Computed values

r2SCAN+rVV10 gives an O vacancy near the interface of nitrided SiO2 on the polar faces of 4H-SiC (5.6 Å into the amorphous SiO2 from interface 1, the Si face, (0001), of 4H-SiC against nitrided SiO2, total charge 0, reaction: Si-Si + H2O → Si-OH + H-Si) (remark: one path at one site in one model; may include a change elsewhere in the stack; not checked against measurements) an IS energy referenced to the separated reactants, neutral site and gas-phase H₂O of -0.51 eV, an energy of the transition state with respect to the neutral site plus free H₂O of 0.59 eV and an EFS relative to neutral site + H₂O(g) of -2.81 eV.